Calculations on P(Si) in zinc-blende Ge0.5Si0.5 with hybrid DFT (HSE06) (remark: a further charge may be stable; this method missed its lab check) yield a maximum stable charge state, q_max of 1 e and a lowest stable charge state q of 0.00 e. With RPBE, we obtain for the (312) twin boundary in C11b MoSi2 (remark: not checked against measurements) an EGB of 1.959 J/m². Calculations on CH2CH2OH* → CH2CHOH* + H* on W(110) with rev-vdW-DF2 (remark: not checked against measurements) yield a reaction energy relative to isolated adsorbed species, without coadsorbate interactions of -0.60 eV. Calculations on the etch step (*O)3HfF + HF(g) + H2O(g) → (*O)2HfF2···*OH + H2O(g) (HF adding across the Hf-O back bond, with H2O as the proton's relay; Hf in place of the reacting Si atom) on hydroxylated α-cristobalite SiO2(101) (4.9 OH/nm², single silanols) (A_cell = 1.63 nm²) with HSE06-D3(BJ)//r2SCAN+rVV10 with a ωB97M-V cluster correction (remark: r2SCAN+rVV10 missed its lab check on barriers; a better way to the gas may need less; no saddle was found) yield an overall barrier height (greatest energy of any state above any preceding one, desorption steps included) of 0.80 eV. Calculations on POCl3 adsorbed on hydroxylated α-Al2O3(0001), with 15.3 bridging OH per nm² (coverage 0.73 per nm², intact) with RPBE-D3//r2SCAN+rVV10 (remark: not checked against measurements) yield an adsorbate binding energy Eb (more negative = stronger binding) of -0.56 eV. Calculations on the Si vacancy in beta-N4Si3 (defects of charge -4 at 1×10²⁰ cm⁻³, 300 K, single-mode relaxation time approximation, no scattering by free electrons or holes) with PBEsol (partly with r2SCAN force constants) + T-matrix and Boltzmann transport (remark: the same calculation in r2SCAN missed its lab check on dopants that give free carriers; the defect's scattering is probably a little low; this method makes the pure crystal's conductivity far too high; a lower structure may have been missed; this charge state may not be the stable one) yield a 50% accumulation frequency of the lattice thermal conductivity of 2.7 THz and a MFP below which phonons contribute 50% of the lattice thermal conductivity of 320 nm. With DD-r2SCAN, we obtain for the (Sb(Si)–v(Si)) defect complex in diamond cubic Si (total magnetic moment 0 μB for q = +1 and 1 μB for q = 0) (remark: the spin is unsure; such barriers missed their lab check, and real ones can be far lower) an Eb,p (classical, CC diagram, q = 0 before capture) of 0.01 eV and a Marcus-theory energy barrier to hole capture, initial charge 0 of 0.01 eV. With B2GP-PLYP-D3(BJ)//ωB97X-D3(BJ), we obtain for the gas-phase dissociative ionization e⁻ + GaMe2(StBu) → GaMe2⁺ + StBu + 2 e⁻ (remark: not checked against measurements) a thermodynamic energy threshold E_thr at 0 K of 9.52 eV. Calculations on tetrakis(dimethylamido)titanium adsorbed on Cu2O(100) with 5.6 bridging OH per nm² (a model of copper's native oxide) (1.43 nm² cell) with transition-state theory on rev-vdW-DF2//r2SCAN+rVV10 (remark: not checked against measurements) yield an Arrhenius Ea for molecular desorption at 250 °C of 0.82 eV, a log10(k_des/s⁻¹) for molecular desorption at 150 °C of 9.2, a log10(k_des/s⁻¹) for molecular desorption at 250 °C of 11.0, a log10(k_des/s⁻¹) for molecular desorption at 350 °C of 12.3 and a log10(k_des/s⁻¹) for molecular desorption at 450 °C of 13.2. With r2SCAN+rVV10, we obtain for a rearranged variant of OH/a-InGaZnO4 after 6.9 Cl-for-OH substitutions per nm² (1.16 nm² slab cell) (remark: a rebuilt layer, which a real surface needn't reach; one patch of a glass that a learned potential made) a mean Bader charge (added Cl bonded to 1 Ga and 1 In) of -0.59 e, a mean Cl-In bond length (added Cl bonded to 1 Ga and 1 In) of 2.557 Å and a mean Cl-Ga bond length (added Cl bonded to 1 Ga and 1 In) of 2.284 Å. With PBE0-D3(BJ) on r2SCAN+rVV10 geometries, we obtain for the reaction Ge-O + HF → Ge-F + H-O of one molecule with one Ge-O bond in GeO2 glass (single 1.73 Å bond picked for low TS energy, attacked Ge 4-fold coordinated by O, leaving O 2-fold coordinated by Ge, bond angle at that O 130°) (remark: the same calculation in r2SCAN+rVV10 missed its lab check on reaction energies; a learned potential made the glass; other bonds change too; the attacked bond doesn't fully break) a product-state energy with the free molecule plus empty glass as the zero of energy (negative = more stable) of -0.07 eV. With hybrid DFT (HSE06), we obtain for monoclinic (P21/c) ZrO2 with C on 6.25% of the cation sites (stress-free, one quasi-random Zr30C2O64 cell) (remark: not checked against measurements) a shortest lattice parameter of the pseudocubic cell of 5.170 Å, an intermediate pseudocubic lattice constant of 5.176 Å and a maximum pseudocubic lattice parameter of 5.328 Å. With DFT (PBEsol), we obtain for B(i) migration in hexagonal GaN (path: the lowest for long-range travel within one plane, charge +1) (remark: not checked against measurements) an E_mig of 1.07 eV. With LAK on r2SCAN geometries, we obtain for an O atom (bonded to 4 In at 2.15 to 2.27 Å) in amorphous indium gallium zinc oxide with an atomic ratio of In:Ga:Zn = 2:1:1 (quenched sample no. 7, free of defects) (remark: such values missed their lab check; a learned potential made the glass) a ¹⁷O quadrupole coupling constant (C_Q) of -2.81 MHz. Calculations on As(N) in c-BN (charge state q = 0) with PBEsol (partly with r2SCAN force constants) + T-matrix (remark: not checked against measurements) yield a frequency of resonant phonon scattering of 8.1 THz. Calculations on the etch step *HfF2 + HF(g) → *HfF2-F + H (on 1 O) (HF splitting its H-F bond; once the site has reacted with 2 HF) on pristine monoclinic HfO2(001) (1.06 nm² slab cell) with r2SCAN+rVV10 (remark: the saddle covers only a later part of the step; the saddle may be that of another motion; the surface is metastable, as it has a lower form) yield a r(Hf-F) at the TS, bond formed of 2.21 Å, a F-H separation at the saddle point (bond broken in the reaction) of 1.63 Å and a lower limit of the imaginary vibrational frequency at the transition state of 157 cm^-1. Calculations on a regular As-As bond near the interface of Al2O3 on As-terminated In0.5Ga0.5As(001) (1.2 Å into the In0.5Ga0.5As from interface 2, the lower As-terminated (001) face of In0.5Ga0.5As against Al2O3, total charge +1, reaction: among the atoms of As-H-As, a step that breaks As-As and As-H and forms As-As and O-H) with DFT (r2SCAN) (remark: one path at one site in one model; a more direct path may be much lower; more than one step, with one saddle converged; not checked against measurements) yield a forward activation energy of 1.80 eV and a reverse barrier of 0.64 eV. Calculations on an O atom (bonded to 4 In at 2.18 to 2.50 Å) in amorphous In-Zn oxide (In:Zn = 5:1) (defect-free, quenched sample 2) with HSE06 on r2SCAN geometries (remark: such values missed their lab check; a learned potential made the glass) yield a ¹⁷O quadrupole coupling constant (C_Q) of 4.68 MHz. Calculations on the gas-phase dissociation Bi(vinyl) → Bi + C2H3 with CCSD(T)//ωB97X-D3(BJ) (remark: not checked against measurements) yield a bond dissociation energy at 0 K of 2.03 eV. With DFT (r2SCAN), we obtain for F interstitial at the coincidence-site interface between Si-terminated CoSi2(111) and N-terminated WC-type TaN(0001) (one solute per 0.86 nm² of interface, lattice-matched at 7:12 surface cells with a 10.9° twist, mismatch strain of -2.2% and -2.2% taken up by TaN) (remark: this method missed its lab check; an idealized interface, with no sites tried inside the TaN; a lower structure may exist; the clean interface may be only metastable; the fracture surfaces are metastable; the conductor would break within itself first) a Rice-Wang strengthening energy per solute atom (positive = strengthening, negative = embrittling), solute remaining on the TaN surface of -2.95 eV and a change in work of separation per unit area, solute on the TaN fracture surface of -0.55 J/m². Calculations on the elementary step CH2CHCH* + * → C2H2* + CH2* on Si-terminated NiSi2(111) with optB88-vdW//rev-vdW-DF2 (remark: the same calculation in rev-vdW-DF2 missed its lab check) yield a transition-state energy relative to the adsorbed reactant of 1.96 eV. Calculations on a surface Ti atom (bonded to 5 N, and to N of the adsorbate; 0.1 Å below the adsorbate-free surface's top heavy atom) beside intact adsorbed trisilylamine on bare TiN(100) surface (0.86 nm⁻² coverage) with r2SCAN ΔSCF on r2SCAN+rVV10 geometries (remark: its lab check passed, but had no case like this; its calibration, in a metal, may not carry over; at best metastable, as a reacted form is lower) yield an EB(Ti 2p3/2) (EF = 0, calibrated to one experimental line) of 454.64 eV. Calculations on the gas-phase ion-pair formation e⁻ + Mo(CO)2 → Mo(CO)⁻ + CO⁺ + e⁻ with ωB97M-V//ωB97X-D3(BJ) (remark: not checked against measurements; a ground state's spin is unsure; spin-contaminated) yield a thermodynamic energy threshold E_thr at 0 K of 14.94 eV. With DFT (LDA), we obtain for perovskite SrTiO3 with 1 Sc for Ti and 1 F for O in 4 formula units (lowest arrangement found, stress-free, space group Pm, pseudocubic axes a ≤ b ≤ c) (remark: the same calculation in r2SCAN+rVV10 missed its lab check; functionals disagree on how polar it is; the cell is polar, so this may be a frozen ferroelectric's response; omits the quantum motion that keeps real SrTiO3 non-polar) a wavenumber of the soft transverse optical phonon polarised along a of 112 cm^-1, a soft phonon frequency for polarization along b of 89 cm^-1, a wavenumber of the soft transverse optical phonon polarised along c of 31 cm^-1, a soft-mode fraction of the ionic dielectric tensor component ε_ion,aa of 0.50, a b-axis soft-mode contribution normalized to the b-axis ionic dielectric constant of 0.22 and a ratio of the soft-mode dielectric strength to the ionic permittivity along c of 0.70. With ωB97M-V//ωB97X-D3(BJ), we obtain for the vapor-phase elimination of atomic F from WF4(OH) to give WF3(OH) (remark: not checked against measurements) a bond dissociation energy at 0 K of 4.78 eV. With HSE06+rVV10 on r2SCAN+rVV10 geometries, we obtain for one Ru atom on a free-standing h-BN sheet, one layer thick, with a 21.8° grain boundary built from 5-7 dislocation cores with B-B bonds (remark: not checked against measurements; assumes that the spin changes freely) an energy barrier for penetration through the sheet from above, measured from the landing site of 2.74 eV and a penetration barrier from below, relative to the landing site of 2.53 eV. With optB88-vdW//rev-vdW-DF2, we obtain for the reaction IrH(PF3)4(g) + 1/2 Si2Cl6(g) + H2(g) → IrSi(s) + 4 PF3(g) + 3 HCl(g) (remark: this method missed its lab check, putting depositions too far uphill) a ΔE_elec of reaction of 3.04 eV, a reaction free energy at 200 °C with each gas at 1 bar of -0.59 eV, a reaction free energy at 300 °C with each gas at 1 bar of -1.28 eV and a reaction free energy at 400 °C with each gas at 1 bar of -1.96 eV. With PBEsol ΔSCF on r2SCAN+rVV10 geometries, we obtain for a C atom (bonded to H and 2 C; one of 4 alike) of intact adsorbed RuCp2 on bare C54-TiSi2(001) (coverage 0.64 per nm²) (remark: not checked against measurements; the thin slab distorts; the surface is metastable, as it has a lower form; partly dissociated, with a bond stretched by over 18%; a charge-transfer final state, so the main line may lie higher) a vacuum-referenced C 1s binding-energy shift (work function of the adsorbate-free surface added) vs. C bonded to H, 2 C and Ru in gas-phase bis(cyclopentadienyl)ruthenium of -2.17 eV. With DFT (r2SCAN), we obtain for an O atom (neighbours Zn at 2.02 Å (which has 4 O), In at 2.20 Å (5 O), In at 2.26 Å (4 O), In at 2.28 Å (6 O); 2.2 Å from the defect) at an O vacancy (charge +1; the missing O was bonded to 3 In and 1 Ga; nearest metals In at 1.6 Å, Ga at 2.0 Å, In at 2.5 Å, In at 2.7 Å and Zn at 3.3 Å) in amorphous indium gallium zinc oxide with an atomic ratio of In:Ga:Zn = 3:2:1 (remark: a learned potential made the glass; it may ionize in a larger cell; this form is never the stable one in HSE06) a s-orbital spin population in the atom's PAW sphere of 0.009 electrons and a p-orbital spin population in the atom's PAW sphere of 0.015 electrons. With LDA on r2SCAN+rVV10 geometries, we obtain for a free-standing (110) slab of polar orthorhombic (Pca21) ZrO2 with 8 cation layers (bulk P ∥ c, clean slab) (remark: not checked against measurements) an E_surf (mean of both faces) of 1.72 J/m², a ΔE_tot w.r.t. the bulk P21/c phase of 539.6 meV per cation, an E(parent bulk) − E(monoclinic P21/c bulk) of 40.1 meV per cation and an absolute difference in E_vac between the top and bottom surfaces of 0.00 eV. With PBEsol ΔSCF on r2SCAN+rVV10 geometries, we obtain for a Cl atom (bonded to Si, and to Si of the surface) of intact adsorbed SiCl4 on bare (010) surface of NiSi (space group Pnma, b < a and b < c) (0.89 nm⁻² coverage) (remark: its lab check passed, but had no case like this; the thin slab distorts; the surface is metastable, as it has a lower form; at best metastable, as a reacted form is lower) an EB(Cl 2p3/2) (EF = 0, calibrated to one experimental line) of 199.65 eV. Calculations on a Ga atom (bonded to 4 O; 3.87 Å from the defect) at interstitial H (charge -1; as a hydroxyl; nearest metals Ga at 2.5 Å, Ga at 2.5 Å, Zn at 2.9 Å, Ga at 3.0 Å and Ga at 3.2 Å) in amorphous GaZnO_x (Ga/Zn = 2/1) with DFT (r2SCAN) (remark: such values missed their lab check; a learned potential made the glass; metals trap two of the electrons, and in HSE06 such forms are almost never as stable as charge +1; includes a lasting rearrangement of the glass) yield a nuclear quadrupole coupling constant C_Q of ⁷¹Ga of 16.2 MHz and an asymmetry parameter of the nuclear quadrupole interaction of 0.39.